DFT results

[HSE06 hybrid DFT] monoclinic zirconium dioxide (No. 14), niobium-nitrogen pair (Nb_Zr–N_O), charge -1, spin 1/2, on the O site with 4 Zr at a mean 2.21 Å, about C1 symmetry, nucleus: Nb with 6 O at 2.03 to 2.28 Å and 1 N at 2.04 Å, part of the defect and with the most spin (remark: not checked against measurements): ⁹³Nb NQCC = 89.3 MHz, asymmetry parameter η = 0.54